DFT results

formula	system	functional	remark	result
reaction MoH2Cp2* → MoHCp2* + H* on Mo(110)	-	harmonic transition-state theory on RPBE//rev-vdW-DF2	an adsorbate's ring lies on the surface, and has nearly left its metal; it probably has a faster way to split	log10 of the forward rate constant in s⁻¹ at 200 °C 11.8; log10 of the forward rate constant in s⁻¹ at 300 °C 12.0; log10 of the forward rate constant in s⁻¹ at 400 °C 12.2; log10 of the reverse rate constant in s⁻¹ at 300 °C, per site at unit coverages 9.9
shorted Zn0.67Mg0.33O thin-film capacitor (wurtzite structure, (0001) orientation) with WN(0001) electrodes terminated by nitrogen	single-domain ordered alloy film of 8 cation planes, less abundant cation in zigzag chains, atomically sharp contacts to NiAs-type WN strained to the film	r2SCAN+rVV10	not checked against measurements; an electrode reconstructed	out-of-plane strain at the film centre with respect to bulk constrained to the same in-plane lattice -0.3 %
copper diffusion along the coincidence-site-lattice interface between aluminum (111) and titanium-terminated TiN(111)	commensurate 13:12 interface supercell, rotated 16.1°, TiN strained -1.7%/-1.7%	r²SCAN	this method missed its lab check; an idealized interface	energy of substitutional Cu relative to the lowest-energy Cu configuration there 0.00 eV; energy of the Cu_Al–v_Al pair above the most favourable Cu configuration there 0.51 eV; excess energy of interstitial or interstitialcy Cu over the most favorable Cu state there 0.76 eV
bare Ta(110) slab	C atom (bonded to O and 2 C, and to 2 Ta of the surface) of intact adsorbed acetylacetone (enol), surface concentration Γ = 0.81 nm⁻²	r2SCAN ΔSCF on r2SCAN+rVV10 geometries	its lab check passed, but had no case like this	C 1s core-level binding energy relative to E_F (calibrated against one experimental peak) 285.74 eV